{"compound": "Mg2AlTaO6", "space_group": "Fm-3m", "method": "LDA", "electron effective mass [m₀]": 0.31}